PBEsol predicts that L10 PtNi [P4/mmm] has an atomic volume of 12.7 Å³ per atom. vdW-DF-C09 gives the (112̄0) surface plane of NiCoAs₂ [P3̄m1] (7.2 Å film) (remark: doubtful: it includes the strain energy of another functional's geometry) a specific surface energy of 1.49 J/m2. PBEsol gives NbTaAsP [Imm2] a bulk modulus of 197 GPa. r2SCAN predicts that a neutral In interstitial in InAlN2 [I-42d] (32-atom cell) has a theoretical widest band gap in the vicinity of the Fermi level of 1.398 eV and a theoretical E_LUMO − E_HOMO of 0.000 eV. As measured, Al0.5In0.5N (alloy, wurtzite, P63mc) has an optical gap of 2.56 eV (film, sputtered on sapphire, degenerate n-type 10^20-10^21 cm-3, Burstein-Moss shifted). r2SCAN predicts that the (112̄0) surface plane of WVZrC₂ [R3m] (4.6 Å film) (remark: doubtful: it includes the strain energy of another functional's geometry) has a specific surface energy of 2.88 J/m2. HSE06 predicts that InN has a theoretical band-gap energy of 0.56 eV. Experiment gives it a band gap of 0.7 eV (300 K, direct). PBEsol predicts that tin substituting for phosphorus (Sn_P) (site 2 of 3) in Pt₄P₇Sb [R3] (7.14% Sn) has a lattice parameter a of 8.316 Å, a c-axis lattice parameter of 9.973 Å, an avg. dopant–NN distance (4 neighbors) of 2.556 Å and an atomic volume change ΔΩ/Ω0 of 2.683 %. rev-vdW-DF2 predicts that scandium substituting for tantalum (Sc_Ta) (site 3 of 3) in Mo₃WTa₃ [R3m] (under -2.25% of biaxial strain in the (0001) plane, 1 in 12) (remark: doubtful: it includes the strain energy of another functional's geometry) has a substitutional energy of 0.79 eV.